{"compound": "α-quartz SiO2(0001) with a geminal-silanol density of 9.7 nm⁻², plus 1.4 HF/nm²", "system": "recoil ejection of H2O from the surface, kick along the outward normal to the group H2O as a whole, which has no covalent bonds to the surface and whose H is outermost, 1.44 nm² cell at 0 K, one trajectory after a recoil of 0.7655 eV", "method": "r²SCAN molecular dynamics", "remark": "may be off, as the trajectory didn't conserve energy well", "Δz of H2O at 19.3 fs [Å]": 0.54, "Δz of H2O at 38.8 fs [Å]": 1.02, "Δz of H2O at 62.8 fs [Å]": 1.52, "Δz of H2O at 91.3 fs [Å]": 2.02}